r2SCAN meta-GGA run on monoclinic ordered K₀.₅Na₀.₅MgSi₂O₅F (C2/m) finished: closest Si–O contact distance = 1.58 angstrom, closest Mg–F contact distance = 1.99 angstrom, closest Na–F contact distance = 2.22 angstrom, closest K–O contact distance = 3.06 angstrom
r2SCAN meta-GGA run on Sr12Al14O33 (I-4) finished: closest Al–O contact distance = 1.72 angstrom, closest Sr–O contact distance = 2.27 angstrom
r2SCAN meta-GGA run on rhombohedral CaHfO₃ (R3̄c) finished: closest Hf–O contact distance = 2.08 angstrom, closest Ca–O contact distance = 2.31 angstrom
r2SCAN meta-GGA run on Cs2CaF4 (I4/mmm) finished: closest Ca–F contact distance = 2.25 angstrom, closest Cs–F contact distance = 2.97 angstrom
r2SCAN meta-GGA run on Ca2(C2O4)Cl2·2H2O (C2/m) finished: closest H–O contact distance = 0.98 angstrom, closest C–O contact distance = 1.26 angstrom, closest H–Cl contact distance = 2.16 angstrom, closest Ca–O contact distance = 2.43 angstrom
r2SCAN meta-GGA run on KPd2O3 (R-3m) finished: closest Pd–O contact distance = 2.03 angstrom, closest K–O contact distance = 2.66 angstrom
r2SCAN meta-GGA run on triclinic Cs₂Mg(H₂P₂O₇)₂·2H₂O (P1̄) finished: closest H–O contact distance = 0.98 angstrom, closest P–O contact distance = 1.50 angstrom, closest Mg–O contact distance = 2.03 angstrom, closest Cs–O contact distance = 3.09 angstrom
r2SCAN+rVV10 run on Cu2ZnSnTeSe3 (Cm) finished: closest Cu–Se contact distance = 2.40 angstrom, closest Zn–Se contact distance = 2.46 angstrom, closest Cu–Te contact distance = 2.54 angstrom, closest Sn–Se contact distance = 2.58 angstrom